DFT results

At the r2SCAN level, ordered Pb-for-Ru substitution (1 per 16 Ru sites) in Ru (P6₃/mmc, #194) (P6̄m2 Ru₁₅Pb cell, zero net charge, [0001] tensile loading, transverse and shear stresses relaxed) (remark: run without spin, though a magnetic state lies lower at the highest stress) shows a strain energy (at 1% tensile strain) of 1.9 meV/atom, a strain energy (at 2.5% tensile strain) of 11.6 meV/atom, a strain energy (at 5% tensile strain) of 43.8 meV/atom, a strain energy (at 7.5% tensile strain) of 91.8 meV/atom, a strain energy (at 8.8% tensile strain) of 120.0 meV/atom and a strain energy (at 10% tensile strain) of 149.5 meV/atom. At the HSE06 ΔSCF on r2SCAN+rVV10 geometries level, a Ga atom (in C4H10Ga; bonded to 2 C, and to 2 Cl of the surface) of reacted GaEt3 (split into C4H10ClGa (with Cl from the slab, on Cl) and C2H5 (on Ge)) on dimerized (100) surface of Si₀.₅Ge₀.₅ with (2×1) periodicity and one chlorine atom adsorbed on each dimer atom (adsorbed at a surface density of 0.82 × 10¹⁴ per cm²) (remark: its lab check passed, but had no case like this; one random arrangement of the alloy; its calibration, in a metal, may not carry over; other products may be lower) shows a core-level Ga 2p3/2 binding energy (from the vacuum level of the adsorbate-free surface, calibrated to one measured line) of 1122.87 eV. According to HSE06, interstitial H near the interface of ZrO2/SiO2 on Si(001) (0.7 Å into the amorphous SiO2 from interface 2, the first interface of SiO2 with ZrO2, bonded to 1 O at charge +1, bonded to 2 Zr at charge -1) (remark: one site in one model; the H stays a proton, with its electrons on the stack's own atoms; its depth differs with its charge; this method missed its lab check) has an effective correlation energy U (charge 0) of -1.58 eV. At the ωB97M-V//ωB97X-D3(BJ) level, the gas-phase dissociation SeMePh → SePh + CH3 (remark: not checked against measurements) shows a bond dissociation energy at 0 K of 2.47 eV. According to harmonic transition-state theory on RPBE//rev-vdW-DF2, the reaction MoO(OH)* + H* → MoO* + H2O* on Si-terminated hexagonal MoSi2(10-11) (remark: the saddle is only one stage's, and another may be higher; the barrier may be far too high, as the path may not begin at the reactant's lowest pose; DFT didn't follow the whole path) has a log10 of the forward rate constant in s⁻¹ (200 °C, per site at unit coverages) of -6.3, a log10 of the forward rate constant in s⁻¹ (300 °C, per site at unit coverages) of -2.8, a log10 of the forward rate constant in s⁻¹ (400 °C, per site at unit coverages) of -0.4 and a log10 of the backward rate constant in s⁻¹ (300 °C, per site at unit coverages) of 7.9. According to HSE06 + transition-state theory with a kT/h prefactor, a dangling bond of C3≡Si• type near the SiO₂/4H-SiC(11̄00) interface (0.2 Å into the 4H-SiC from interface 1, total charge 0, reaction: Si• + HF → Si-F + H) (remark: one path at one site in one model; the released atom ends up bonded, not free; a higher saddle may be missing; the products have a lower arrangement; not checked against measurements) has a log10 of the zero-point-corrected reverse rate per second (at 125 °C) of 2.9 and a log10 of the zero-point-corrected reverse rate per second (at 400 °C) of 7.2. According to transition-state theory on HSE06-D3(BJ)//r2SCAN+rVV10, the reaction Si3H8(g) → SiH(SiH3)2* + H* (dissociative adsorption) at two neighbouring top atoms (bare Si and bare Si) on Si(111) surface with all other surface sites capped by H (1.15 nm² slab cell) (remark: r2SCAN+rVV10 missed its lab check on barriers; a lower path may exist) has a log10 of the rate constant of crossing the barrier in s⁻¹ (from the adsorbed state, 800 °C) of 12.1 and a log10 of the rate constant of crossing the barrier in s⁻¹ (from the adsorbed state, 1000 °C) of 12.2. According to LAK on r2SCAN geometries, an In atom (neighbours O at 2.15, 2.15, 2.16, 2.27 and 2.32 Å; nearest metal Ga at 3.07 Å; 2.19 Å from the defect) with the most spin in its sphere at an O vacancy with one H 2.0 Å away (charge 0; as H on metal; the missing O was bonded to 2 In and 2 Zn; the metals nearest to the vacant site are In at 2.1 Å, In at 2.2 Å, Zn at 2.2 Å, Zn at 2.4 Å and Zn at 3.4 Å) in In-Ga-Zn oxide (amorphous, 2:1:1 metal atomic ratio) (remark: a learned potential made the glass; it may ionize in a larger cell; this form is never the stable one in HSE06) has a net s spin on the atom (in its PAW sphere) of 0.072 electrons, a net p spin on the atom (in its PAW sphere) of 0.039 electrons and a net d spin on the atom (in its PAW sphere) of 0.007 electrons. At the DD-r2SCAN level, aluminum-site osmium (Os_{Al}) in w-AlN (M_tot = 3 μ_B at q = -2, M_tot = 2 μ_B at q = -3) (remark: such values missed their lab check) shows a relaxation energy (charge -2, from the geometry of charge -3) of 0.97 eV, a Huang Rhys factor (charge -2, from the geometry of charge -3) of 41, an effective phonon energy (charge -2, along the -2/-3 configuration coordinate) of 20 meV, a relaxation energy (charge -3, from the geometry of charge -2) of 1.01 eV, a Huang Rhys factor (charge -3, from the geometry of charge -2) of 36 and an effective phonon energy (charge -3, along the -2/-3 configuration coordinate) of 24 meV. At the LDA level, S-doped anatase TiO₂ (1 S replacing O per 16 f.u.) (no residual stress, S.G. Pm) (remark: not checked against measurements; functionals give different space groups) shows a calculated band gap of 1.50 eV. At the r2SCAN+rVV10 level, a surface Ta atom (bonded to 5 N, and to F of the adsorbate; 0.7 Å below the adsorbate-free surface's top heavy atom) beside intact adsorbed hexafluorobutadiene on clean (100) facet of the cubic polymorph of TaN (distorted structure) (adsorbed at a surface density of 0.65 × 10¹⁴ per cm²) (remark: the thin slab distorts; the surface is metastable, as it has a lower form; at best metastable, as a reacted form is lower) shows a shortest bond length Ta-N of 2.14 Å, a longest bond length Ta-N of 2.28 Å and a bond length Ta-F (to the adsorbate) of 2.45 Å. According to DD-r2SCAN, the vacancy-gallium pair (V_{O}–Ga_{Zn}) in B4 ZnO (M_tot = 1 μ_B at q = +2, M_tot = 0 μ_B at q = +1) (remark: one charge is never the lowest (negative U); the pair isn't bound at some charges; from an extrapolated curve; such barriers missed their lab check, and real ones can be far lower) has a classical capture barrier from the configuration-coordinate curves (hole capture at charge +1) of 0.01 eV. At the HSE06 on r2SCAN geometries level, MgZnO₂(Pmc21):Mo_Mg 12.5%, 2.6×10²¹ cm⁻³ (ordered alloy, periodic array of neutral dopants, at the undoped r2SCAN lattice, site symmetry 1, no spin-orbit coupling) (remark: not checked against measurements; the host is distorted throughout the cell; another form is close in energy, and other methods may prefer it) shows a calculated gap between the doped cell's filled and empty bands (at the sampled k-points) of 1.604 eV. According to r2SCAN+rVV10, the etch step (*Ge)(*GeH)2Ge• + FNO(g) → (*Ge)(*GeH)2GeF + NO(g) (the dangling bond taking F from FNO) on Ge(110), with one H on each top Ge atom (1.36 nm² cell) (remark: this method missed its lab check on barriers; a lower path may exist; no saddle was found; semilocal DFT tends to lower or remove radicals' barriers) has an activation barrier (from the start of the path) of 0.00 eV and an overall barrier (largest rise from any state to a later one, desorption included) of 0.13 eV. At the r2SCAN level, one excess Mn atom in organosilicate low-k dielectric (SiCOH) with 1/4 of bridges as CH₂ (q = +1, midgap Fermi level, mean over the most stable site in each supercell) (remark: not checked against measurements; the glass is a bond-switching model) shows a solution energy (against bulk Mn) of 2.52 eV and a solution energy (against a free Mn atom) of -0.71 eV. At the r2SCAN on HSE06 geometries level, the tantalum-scandium pair (Ta_{Hf}–Sc_{Hf}) in ferroelectric orthorhombic HfO₂ (charge +1, spin 1/2, about C1 symmetry, nucleus: Hf with 7 O at 2.01 to 2.24 Å, 2.24 Å from the atom with the most spin) (remark: the electron may be partly the host's own; the isotropic part lacks core polarization) shows an isotropic ¹⁷⁷Hf hyperfine coupling a of -15.1 MHz and an axial ¹⁷⁷Hf hyperfine coupling b (A∥ = a + 2b) of -0.59 MHz.